DFT results

We ran DFT (r2SCAN) on D023 InPd3 (+1.5% strain applied along the [001] axis) and found that its volume is 16.1 Å³ per atom.
When Pt5Lu2Si2 in P4/mmm is calculated with DFT (r2SCAN), the bulk modulus is 180 GPa.